Calculated properties

1. β-Si3N4(0001) with 6.0 F and 6.0 NH per nm², recoil ejection of NH from the surface, kick 25° from the outward normal at a random open azimuth to the group NH as a whole, which has 2 N-Si bonds to the surface and whose N lies 1.32 Å below the highest atom, 1.50 nm² cell at 0 K: r2SCAN molecular dynamics (remark: not checked against measurements) outward kinetic energy left to the NH once it has escaped (estimated after a recoil of 11.47 eV) 1.76 eV, outward kinetic energy left to the NH once it has escaped (estimated after a recoil of 12.1 eV) 1.72 eV